Computed values

r2SCAN+rVV10 gives the reaction Hf(NMe2)4 → HfC8H24N4(H)* (in which the surface's O-H bond parts, with what it took from the surface in brackets; Hf(NMe2)4 = tetrakis(dimethylamido)hafnium) at a full inhibitor layer of bis(dimethylamino)dimethylsilane (bound by SiMe2(NMe2)2 + H* → SiC4H12N* + C2H7N; 1.7 per nm²) on OH-terminated amorphous HfO2 (6.7 OH nm⁻²) (in-plane cell area 1.19 nm²) (remark: one patch of a glass that a learned potential made) a reacting N-H distance at the transition state of 1.24 Å and a reacting O-H distance at the transition state of 1.27 Å.